When green phase BaHo2CuO5 is calculated with r2SCAN+U, the formation energy from the elements is -3.12 eV per atom. When Nd2GeCl2 (P-3m1) is calculated with r2SCAN+rVV10, the formation energy from the elements is -1.95 eV per atom. When NbMoZn4 (F-43m) is calculated with r²SCAN, the formation energy from the elements is -0.16 eV per atom. When K3DyOs2O9 (P-3m1, trigonal) is calculated with r²SCAN, the formation energy from the elements is -1.92 eV per atom.